First-principles data

In3GaAl2Sb3As3 [Pmm2, #25], 1 + 1 superlattice / WC (remark: doubtful: it includes the strain energy of another functional's geometry) / ΔE_f -0.17 eV per atom
CsLuS2 [R-3m, #166] / SevenNet-l3i5 (machine-learned potential) / ΔE_f -1.82 eV per atom
PdCoSi2 [Pmc21, #26] / PBE / ΔE_f -0.55 eV per atom
TaTiNb2Re4 [P2/m, #10], 1 + 1 superlattice / LAK / ΔE_f -0.31 eV per atom
RhNiCu [Imm2, #44] / LDA (remark: doubtful: it includes the strain energy of another functional's geometry) / ΔE_f 0.11 eV per atom
Ga2Al2AsP2Sb [Pm, #6] / PBEsol / ΔE_f -0.30 eV per atom
LaPtGe [I41md, #109] / r2SCAN / ΔE_f -1.22 eV per atom
MgCdHgTe3 [Imm2, #44] / r2SCAN / ΔE_f -0.60 eV per atom